Simulation summary

| compound | symmetry | system | measured | method | remark | net spin moment [μ_B/atom] |
|---|---|---|---|---|---|---|
| GeCrTe3 | - | 2D form, +3.2% biaxial strain in its plane | - | DFT-LDA | - | 0.6 |
| orthorhombic Ni4Pd | #71 | - | - | vdW-DF2 | - | 0.6 |
| rhombohedral KLi6VO6 | #166 | - | - | r2SCAN meta-GGA | - | 0.0 |
| NiBr2 | - | 2D form, on the lattice of NiCl2 | - | TPSS | - | 0.7 |
| HfVSe2Te2 | - | sheet, +2% uniaxial strain along a shortest lattice vector, other dimensions held | - | GGA-PBE | - | 0.2 |
| CsRbFe4As4 | Cmmm | -2.4% biaxial strain in the (100) plane | - | GGA-PBEsol | - | 0.3 |
| CuF2 | - | sheet, +2.4% biaxial strain in its plane | - | HSEsol | - | 0.3 |
| B2 TiAu | Pm-3m | - | - | GGA-PBEsol | - | 0.4 |
| cubic PbFe2SnO6 | #225 | - | - | AM05 | - | 0.7 |
| CoBr2 | - | 2D form, +2.4% uniaxial strain along a shortest lattice vector, other dimensions held | - | optB88-vdW | - | 1.0 |
| trigonal KErH2 | #164 | - | - | GGA-PBE | - | 0.6 |
| Ni5B3O9F | Cm | - | - | r2SCAN meta-GGA | - | 0.3 |
| tetragonal Fe2B | #140 | - | saturation moment per atom = 1.27 μB (extrapolated to 0 K) | r2SCAN meta-GGA | - | 1.5 |
| K2NiF4-type Sr2CrO4 | - | - | - | vdW-DF-cx | - | 0.3 |
| CaMnBi2 | P4/nmm | -3% biaxial strain in the (110) plane | - | LDA (VWN) | - | 0.0 |
| Cu3Au-type MnZn3 | - | - | - | GGA-PBEsol | not the ground state | 0.6 |
| Mn2CuAuIn8 | P422 | - | - | GGA-PBE | - | 0.0 |
| KTi2TaO6 | P4mm | - | - | RPBE | not the ground state | 0.2 |
| Li4In3FeO8 | C2/m | - | - | r2SCAN meta-GGA | - | 0.3 |
| Cu2CoSnS4 | Fmm2 | +3% uniaxial strain along [010], other dimensions held | - | GGA-PBEsol | - | 0.0 |
| monoclinic CaCr2GeO6 | #9 | - | - | PBE+U | - | 0.6 |
| CoNi2Cu | P2/m | -0.8% uniaxial strain along [010] | - | GGA-PBEsol | - | 0.7 |
| tetragonal TaCrN2 | #123 | - | - | r2SCAN meta-GGA | - | 0.7 |
| rhombohedral ReAu2Cl6 | #148 | - | - | DFT-LDA | not the ground state | 0.1 |
| rhombohedral Li3Fe3NiO8 | #166 | - | - | GGA-PBEsol | - | 0.2 |
| orthorhombic MnCo2NiAl4 | #47 | Pmmm order | - | GGA-PBEsol | - | 0.1 |
| trigonal TiReS3Se | #156 | -3% biaxial strain in the (0001) plane, other dimensions held | - | PBE+D3(BJ) | - | 0.0 |
| monoclinic Ca2CoAs2O8 | #12 | - | - | PBE+U | - | 0.0 |
| tetragonal Tl2NiSnTe4 | #121 | - | - | GGA-PBEsol | - | 0.1 |
| tetragonal Ca2FeNiO6 | #123 | - | - | BLYP | - | 0.4 |
| Rb2Fe3Ge5O14 | P-1 | - | - | PBE+U | - | 0.2 |
| Ba2CuFe2P4 | Ibam | - | - | GGA-PBE | - | 0.0 |